* gas-phase reaction WOCl4(CO) → WOCl4 + CO: PBE0-D3(BJ) W-C distance to the leaving ligand in the reactant 2.568 Å, total Wiberg-Mayer bond order to the leaving ligand 0.21, relaxed force constant of the bond that breaks 24 N/m, Bader charge on the leaving ligand in the reactant 0.02 e, electronic dissociation energy to unrelaxed fragments 41 kJ/mol
* the gas-phase reaction W(CO)5(OH2) → W(CO)4(OH2) + CO: PBE0-D3(BJ) W-C distance to the leaving ligand in the reactant 2.042 Å, total Wiberg-Mayer bond order to the leaving ligand 0.84, relaxed force constant of the bond that breaks 231 N/m, Bader charge on the leaving ligand in the reactant -0.29 e, electronic dissociation energy to unrelaxed fragments 216 kJ/mol
* gas-phase reaction WMeF5 → WF5 + Me: PBE0-D3(BJ) W-C distance to the leaving ligand in the reactant 2.106 Å, total Wiberg-Mayer bond order to the leaving ligand 0.91, relaxed force constant of the bond that breaks 235 N/m, Bader charge on the leaving ligand in the reactant -0.23 e, electronic dissociation energy to unrelaxed fragments 302 kJ/mol
* the gas-phase reaction WCp(CO)2(NO) → WCp(CO)(NO) + CO: PBE0-D3(BJ) W-C distance to the leaving ligand in the reactant 1.973 Å, total Wiberg-Mayer bond order to the leaving ligand 1.06, relaxed force constant of the bond that breaks 327 N/m, Bader charge on the leaving ligand in the reactant -0.34 e, electronic dissociation energy to unrelaxed fragments 298 kJ/mol
* gas-phase reaction W(CO)5(CNMe) → W(CO)4(CNMe) + CO, CNMe: methyl isocyanide: PBE0-D3(BJ) W-C distance to the leaving ligand in the reactant 2.041 Å, total Wiberg-Mayer bond order to the leaving ligand 0.84, relaxed force constant of the bond that breaks 247 N/m, Bader charge on the leaving ligand in the reactant -0.29 e, electronic dissociation energy to unrelaxed fragments 224 kJ/mol
* the gas-phase reaction WPhCl5 → WCl5 + Ph: PBE0-D3(BJ) W-C distance to the leaving ligand in the reactant 2.135 Å, total Wiberg-Mayer bond order to the leaving ligand 0.81, relaxed force constant of the bond that breaks 194 N/m, Bader charge on the leaving ligand in the reactant -0.24 e, electronic dissociation energy to unrelaxed fragments 257 kJ/mol